First-principles data

Within LDA, the (010) surface of Y6Au5Sn (Cmmm) (22.8 Å film) (remark: doubtful: it includes the strain energy of another functional's geometry) is found to have a γ$_{surf}$ of 1.15 J/m².